## alpha-germanium selenide, isolated sheet, 1L nanosheet
DFT (LDA) results
cleaving energy: 0.4 J/m^2

## tetragonal Mn2As (space group P4/nmm), Bi substituting for As, 1 in 8
DFT (r2SCAN) results
average DOS within approximately ±0.4 eV of the Fermi level: 0.568 states/eV per atom
near-E_F spin polarization: -21.08 %
M_tot per cell: 60.59 Bohr magnetons
max. atomic spin moment m_s: 4.008 Bohr magnetons

## CsAlSO (space group Imma)
MACE-MPA-0 (machine-learned potential) results
formation energy: -1.9 eV/atom

## HgTe (mercury telluride), (110)-cut slab, ca. 7 Å thick, outermost tellurium exchanged for selenium
DFT (LDA) results
E_vac − E_VBM: 5.6 eV